Crystal; Symmetry; System; Method; Remark; Isotropic ⁵¹V hyperfine coupling constant [MHz]; A_dip(⁵¹V) (A_∥ = A_iso + 2A_dip) [MHz]
4H-SiC; P63mc; C on Si's site next to vanadium (V, which isn't a vacancy) on Si's site, 4H polytype, charge -1, spin 1, on the quasi-cubic site of Si and the quasi-cubic site of Si, about C1 symmetry, nucleus: V with 4 C at 2.01 to 2.05 Å, part of the defect and with the most spin; DD-PBE0 on HSE06 geometries; "transition-metal guests' couplings missed their lab check; the orbital term is left out, and may be large"; -62.9; 7.17